## BaMg3In2 (P63/mmc)
DFT (r2SCAN) results
Fermi-level density of states: 0.50 per eV per atom

## Hf₂Ta₃Ir (P6₃/mmc, no. 194)
DFT (r2SCAN) results
Fermi-level density of states: 0.54 per eV per atom

## Nb₃VRu (C2/m, no. 12)
DFT (r2SCAN) results
volume-normalised absorption cross-section of a small spherical particle in water over 400–700 nm: 10 μm²/μm³
volume-normalised absorption cross-section of a small spherical particle in water over 700–1350 nm: 3.3 μm²/μm³

## Pt2ZrGe (Cmcm)
DFT (r2SCAN) results
real dielectric function ε_1(633 nm): 12
imaginary part of the dielectric constant at a wavelength of 633 nm: 25

## AgZn (Cm, no. 8)
DFT (r2SCAN) results
interband contribution to ε_2 at 3 eV: 8.7
interband contribution to ε_2 at 5 eV: 3.1

## In₂Ta₂NbSe₆ (R32, no. 155)
DFT (r2SCAN) results
reflectance dip wavelength: 650 nm
reflectivity at the dip: 32 %

## AgPdBr₅ (C2/c, no. 15)
r2SCAN+rVV10 results
minimum Pd–Br interatomic distance: 2.46 Å
minimum Ag–Br interatomic distance: 2.59 Å

## Hf₂Ni₂Zn (P4/mbm, no. 127)
DFT (r2SCAN) results
computed E_gap with SO coupling: 0.00 eV

## Mg₂InTaO₆ (R3, no. 146)
DFT (r2SCAN) results
formation enthalpy: -2.77 eV atom⁻¹

## Mg₂In₂S₅ (R3m, no. 160)
r2SCAN+rVV10 results
mean Mg Bader volume: 6.3 Å3
mean In Bader volume: 16.9 Å3
mean S Bader volume: 32.3 Å3

## Ag₃CuS₂ (P1, no. 1)
DFT (r2SCAN) results
minimum Cu–S interatomic distance: 2.13 Å
minimum Ag–S interatomic distance: 2.40 Å

## K₃V₂Br₂F₅ (I4/mmm, no. 139)
r2SCAN+U results
V/N: 18.4 A^3/atom